Calculated properties

According to PET-OMat-S (machine-learned potential), the NiCu4Al5(110) surface (P4/mmm, tetragonal) (8.3 Å thick layer) has a surface energy of 1.1 J/m^2.
At the HSE06 level, the (001) surface of HfTi2GeO8 (Immm) (9.8 Å film) shows a mean nearest-neighbor separation of 1.872 Å, a separation of the film's two opposite outermost atomic planes of 9.027 Å and a closest atom–atom distance of 1.815 Å.
At the r2SCAN level, the Rh3Pt(100) surface (I4/mmm, tetragonal) (9.5 Å thick layer) shows a mean nearest-neighbor separation of 2.658 Å, a separation of the film's two opposite outermost atomic planes of 7.595 Å and a closest atom–atom distance of 2.632 Å.
At the PBEsol level, the (100) surface of ZrNi5B2 (Immm) (6.7 Å film) shows a mean density of states in a window of roughly ±0.2 eV centred on E_F of 0.583 states/eV per atom.